DFT results

Compound  System  Functional  Remark  Initial-state oxygen 1s core-electron binding energy minus its mean value in the film without defects [eV]  Initial-state ΔBE(O 1s) vs. the same atom without the defect [eV]
amorphous InGaZnO4  O atom (bonded to 2 In and 1 Ga; 2.82 Å from the defect) at interstitial H (charge -1; as H on metal; nearest metals Ga at 1.9 Å, In at 1.9 Å, Ga at 3.2 Å, Ga at 3.2 Å and Ga at 3.4 Å)  r²SCAN  not checked against measurements; a learned potential made the glass; usually not the lowest form at this charge; includes a lasting rearrangement of the glass; without the cell's charged background, about 0.2 eV higher per unit of positive charge; with the core hole its sign may differ  -0.49  -0.14